Computed values

When the complex formed by a substitutional Si impurity at the Y site and H in an interstitial position in cubic yttrium sesquioxide (charge 0, on the Y site with 6 O at 2.28 Å, atom: O with 3 Y at 2.12 to 2.20 Å, 2.5 Å from the defect) is calculated with r2SCAN ΔSCF (remark: such values missed their lab check), the core-level O 1s binding-energy shift (relative to the perfect crystal) is -0.67 eV, the initial-state part of the O 1s shift (relative to the perfect crystal) is -0.66 eV and the final-state (screening) part of the O 1s shift (relative to the perfect crystal) is -0.01 eV. When an O atom (neighbours Zn at 1.92 Å (which has 4 O), Zn at 1.96 Å (4 O), Zn at 2.08 Å (3 O), In at 2.16 Å (6 O); 2.92 Å from the defect) at an O vacancy holding one H (charge -1; as H on metal; the missing O was bonded to 1 In, 1 Ga and 2 Zn; nearest metals Ga at 1.5 Å, Zn at 1.9 Å, In at 2.0 Å, Zn at 2.7 Å and Zn at 2.8 Å) in a-InGaZnO (In:Ga:Zn = 5:1:6) is calculated with HSE06 ΔSCF on r2SCAN geometries (remark: not checked against measurements; a learned potential made the glass; it may ionize in a larger cell; metals trap two of the electrons, and in HSE06 such forms are almost never as stable as charge +1; without the cell's charged background, about 0.2 eV higher per unit of positive charge), the core-level O 1s binding-energy shift (relative to its element's mean in the defect-free film) is 0.36 eV. We ran r2SCAN ΔSCF on HSE06 geometries on an added O atom (bonded to 1 H at 0.96 Å and 1 Si at 1.66 Å with an angle of 117°; 0.8 Å into the amorphous SiO2 from the Si0.75Ge0.25/SiO2 interface at the channel's lower face) at a Si dangling bond (backed by two Ge and one Si) with added OH (charge 0; 0.3 Å into the amorphous SiO2 from the Si0.75Ge0.25/SiO2 interface at the channel's lower face) in a stack of HfO2/SiO2 on (001) Si0.75Ge0.25 coherently strained to silicon (remark: atoms' shifts narrowly missed their lab check; one small model of the interface; the alloy is an ordered stand-in) and found that its core-level O 1s binding-energy shift (relative to the mean line inside the amorphous SiO2 on the channel's upper face without the defect) is -0.23 eV. We ran LAK ΔSCF on r2SCAN geometries on an O atom (neighbours Ga at 1.84 Å (which has 3 O), In at 2.09 Å (5 O), In at 2.13 Å (6 O); 3.39 Å from the defect) at an O vacancy holding one H (charge -1; as H on metal; the missing O was bonded to 2 In and 2 Ga; nearest metals In at 1.9 Å, Ga at 1.9 Å, Ga at 2.1 Å, In at 2.6 Å and Ga at 3.5 Å) in amorphous In-Ga-O with In:Ga = 2:1 (remark: not checked against measurements; a learned potential made the glass; metals trap two of the electrons, and in HSE06 such forms are almost never as stable as charge +1; without the cell's charged background, about 0.2 eV higher per unit of positive charge) and found that its core-level O 1s binding-energy shift (relative to its element's mean in the defect-free film) is -0.03 eV.